Calculated properties

Crystal & Symmetry & Case & Theory & Result \\
\hline
TiSi2-type TiGe2(001) surface & - & t_film = 10.9 Å & DFT (PBEsol) & mean NN distance 2.613 Å; geometric slab thickness excluding atomic radii 8.975 Å; minimum interatomic distance 2.563 Å \\
rhombohedral SrNi2Ge(11-20) surface & R-3m & t_film = 4.1 Å & r2SCAN meta-GGA & mean NN distance 2.454 Å; geometric slab thickness excluding atomic radii 2.121 Å; minimum interatomic distance 2.289 Å \\
rhombohedral Y2CBr2 & R-3m & two-dimensional (2D) nanosheet, thickness 1 layer & HSE06+D3 & mean NN distance 2.676 Å; geometric thickness (center to center of the outermost atoms) 6.487 Å; a-axis lattice constant 3.742 Å \\
orthorhombic LiZnCl3 & Cmc21 & two-dimensional (2D) nanosheet, 2-layer slab & r2SCAN+D3(BJ) & mean NN distance 2.290 Å; geometric thickness (center to center of the outermost atoms) 17.08 Å; average interlayer spacing 9.598 Å \\
ZnMoF6 & R-3 & (11-20) surface, 7.8 Å film & r2SCAN meta-GGA & mean NN distance 1.920 Å; geometric slab thickness excluding atomic radii 7.228 Å; minimum interatomic distance 1.852 Å \\
tetragonal Pd4Au5(100) surface & I4/mmm & t_film = 8.5 Å & r2SCAN meta-GGA & mean NN distance 2.772 Å; geometric slab thickness excluding atomic radii 7.085 Å; minimum interatomic distance 2.758 Å \\
Au2Ag & Cmcm & (100) surface, 8.2 Å film & r2SCAN meta-GGA & mean NN distance 2.845 Å; geometric slab thickness excluding atomic radii 6.215 Å; minimum interatomic distance 2.829 Å \\
monoclinic Ni2GaS3(010) surface & Cc & t_film = 5.4 Å & r2SCAN meta-GGA & mean NN distance 2.199 Å; geometric slab thickness excluding atomic radii 4.175 Å; minimum interatomic distance 2.138 Å \\
monoclinic ordered In0.5Ga0.5S0.25Se0.75 & Pm & two-dimensional (2D) nanosheet, thickness 1 layer & HSE06+D3 & mean NN distance 2.462 Å; geometric thickness (center to center of the outermost atoms) 5.144 Å; a-axis lattice constant 3.823 Å; unit-cell parameter b 6.669 Å \\
MoB-type WB(100) surface & - & t_film = 7.8 Å & r2SCAN meta-GGA & mean NN distance 2.061 Å; geometric slab thickness excluding atomic radii 6.308 Å; minimum interatomic distance 1.816 Å \\
Ba2SrAg & Pnma & (100) surface, 8.5 Å film & r2SCAN meta-GGA & mean NN distance 3.367 Å; geometric slab thickness excluding atomic radii 7.066 Å; minimum interatomic distance 3.174 Å \\
TiAl & I41/amd & (001) surface, 8.7 Å film & r2SCAN meta-GGA & mean NN distance 2.717 Å; geometric slab thickness excluding atomic radii 6.509 Å; minimum interatomic distance 2.716 Å \\